Calculated properties

V on Ir's site in amorphous Ir45Ta55, mean over sites by PBEsol on r2SCAN geometries (remark: the same calculation in r2SCAN missed its lab check; a learned potential made the glass; some hops end in hardly any well; only 2 sites gave a value; sites were chosen for an easy hop of the host's atom) => excess activation energy of vacancy-mediated hopping over Ir's own (hop barrier difference less vacancy binding) 0.15 eV